Simulation summary

gaseous SiH3F | PBE0-D3(BJ) | μ 1.30 D | E$_{HOMO}$ -9.79 eV | calculated energy difference between the LUMO and the HOMO 9.32 eV | zero-point energy (ZPE) 71.4 kJ mol⁻¹ | standard molar entropy S°_m(298 K) 239 J/(mol K) | harmonic wavenumber of the strongest infrared band 2250 cm^-1
free-standing (010) slab of polar orthorhombic (Pca21) HfO$_2$ with 6 cation layers, c as the polar axis, 2 surface oxygen exchanged one-for-one for NH on each side per 26 Å² cell | LDA on r²SCAN+rVV10 geometries (remark: not checked against measurements) | γ$_{surf}$ (mean of both faces, relative to the crystal and free NH3 and H2O at 0 K) 3.26 J/m2 | formation energy relative to bulk monoclinic P21/c and gas-phase NH$_3$ and H$_2$O at 0 K 940.9 meV per cation | parent-crystal ΔE vs. bulk monoclinic (P21/c) 48.6 meV per cation | E(products) − E(reactants) per O replaced by NH when the bare slab reacts with NH$_3$ and liberates H$_2$O 0.926 eV